Computed values

Formula & Symmetry & Method & Remark & Result & observed \\
\hline
P4/nmm CuMnAs(100) on R-3m Bi2Te2Se(0001) & - & r2SCAN+rVV10 & - & minimum interfacial distance 2.59 Å; interfacial dipole energy -0.560 eV & - \\
rhombohedral Sb2Te3 (0001) deposited on hexagonal MoSe2 (0001) & - & r2SCAN+rVV10 & - & work of separation per unit area 0.272 J/m^2; minimum interfacial distance 3.64 Å; interfacial dipole energy -0.0450 eV & - \\
α-Mg3Sb2 (0001)/hexagonal MoTe2 (0001) junction & - & r2SCAN+rVV10 with HSE06 band edges & - & ΔEv (Mg3Sb2 relative to MoTe2) 0.873 eV; ΔEc (Mg3Sb2 relative to MoTe2) 0.182 eV & - \\
cubic SrS (100) covered by fcc Pt (100) & - & r2SCAN+rVV10 with HSE06 band edges & this method failed a lab check: a barrier's change between two metals on one substrate & electron Schottky barrier 1.56 eV; hole Schottky barrier 1.85 eV & - \\
orthorhombic CaBi2 & Cmcm, No. 63 & r2SCAN+rVV10 & - & bulk modulus B 43 GPa & - \\
bilayer with CdCl2 on top of BiITe & - & r2SCAN+rVV10 & - & interface binding energy 9.43 meV/Å²; van der Waals gap 3.58 Å; interface dipole potential step -0.0437 eV & - \\
β-quartz-type AlPO4 & - & r2SCAN & - & formation energy -2.8 eV per atom & AlPO4 (berlinite, P3121): formation enthalpy = -1733.4 kJ/mol, or -2.9942 eV/atom (298.15 K) \\
InP/In0.5Al0.25Ga0.25As0.625P0.375 heterostructure, pseudomorphic on InAs0.25P0.75(001) & - & HSE06 + spin-orbit coupling & - & ΔEc (In0.5Al0.25Ga0.25As0.625P0.375 relative to InP) 0.0674 eV; ΔEv (InP relative to In0.5Al0.25Ga0.25As0.625P0.375) -0.211 eV; computed energy gap of InP 1.30 eV; computed energy gap of In0.5Al0.25Ga0.25As0.625P0.375 1.15 eV & - \\